Calculated properties

Formula; Symmetry; System; observed; Theory; Remark; Result
GaIn3P4; I-42m; -; -; r²SCAN; -; "elastic shear modulus 39 GPa; Young's modulus 99 GPa"
L12 GaFe3(1 1 1) surface; -; -; -; the study of adsorption in BEEF-vdW (on RPBE's structures); -; BEEF-vdW ensemble spread of the O* binding energy 0.20 eV
BaCa2As2O8; C2/c; -; -; r2SCAN+rVV10; -; formation energy from the elements -2.53 eV/atom
BiYCaSe4; Pnma; -; -; HSE06; -; theoretical band-gap energy 2.39 eV
Sn2NdLiO6(0 1 0) surface; Pmc2_1; -; -; r²SCAN; -; E_surf 1.54 J/m²
IrFe; Pm-3m; -; -; r²SCAN; -; "max. atomic moment 3.35 μ_B; saturation magnetization 0.00 T; magnitude of the spin polarisation P at the Fermi energy 0.00 %; FM stabilisation energy against the most favourable competing order -138 meV per magnetic atom"
AlCr8Ta3; P3m1; -; -; r²SCAN; -; formation energy from the elements 0.07 eV/atom
Zr5Sb3(11-22) surface; P6_3/mcm; -; -; r²SCAN; -; E_surf 1.19 J/m²
Ba2SnAs2; P21/c; elements: metals; -; r2SCAN+rVV10; -; minimum anti-site pair energy 1.09 eV
PtCo4(1 2 1) surface; I4/m; -; -; r²SCAN; -; WF 5.01 eV
AlTmSi; Cmcm; -; -; r²SCAN; 4f moments left out; net magnetization 0.00 Bohr magnetons per atom
AlPdMg; Imma; -; -; r²SCAN; -; "mass density 5.29 g/cm³; signed distance to the hull of all other phases (positive above) 19 meV atom⁻¹; atomization energy per atom 3.79 eV/atom; D(E_F) 0.28 per eV per atom"
SnPdLi4; P3m1; -; -; r²SCAN; -; "mass density 4.25 g/cm³; signed distance to the hull of all other phases (positive above) 46 meV atom⁻¹; atomization energy per atom 2.68 eV/atom; D(E_F) 0.33 per eV per atom"
Ca3WO6; R-3; (11-20) surface; -; band alignment (HSE06, as a correction to r2SCAN+rVV10); "from the mean of two faces 0.8 eV apart; about 0.6 eV more on a face of like energy"; E_CBM − E_CBM(CdTe) for the most stable facet in HSE06 2.82 eV
Rh2Sc5; C2/c; -; -; r²SCAN; -; "elastic shear modulus 22 GPa; Young's modulus 60 GPa"
wolframite-type scandium orthotantalate; -; -; -; r²SCAN; -; bulk modulus B_0 190 GPa
Ga2Ni4Pr3; C2/m; -; -; r²SCAN; -; bulk modulus B_0 92 GPa
TaGe; Pnma; -; -; r²SCAN; -; "elastic shear modulus 54 GPa; Young's modulus 147 GPa"
Nb6Si5; Ibam; -; -; r²SCAN; -; net magnetization 0.00 Bohr magnetons per atom
layered perovskite MoSr2O4; -; -; -; PBEsol; -; net magnetization 0.00 Bohr magnetons per atom
Bi2O5Te; Aem2; scheme: MBD-FI, parts: layers; -; HSE06+MBD-FI (on r2SCAN+rVV10's structures); -; HSE06+MBD-FI exfoliation energy 27.35 meV Å⁻²
ZnCo4; I4/m; -; -; r²SCAN; -; net magnetization 1.48 Bohr magnetons per atom
Zn2SiO4-III; Pnma; -; Zn2SiO4 (willemite, R-3): band gap = 5.4 eV; HSE06; -; theoretical band-gap energy 4.71 eV
Al3Ca2Si(02-21) surface; R-3m; -; -; r²SCAN; -; WF 3.52 eV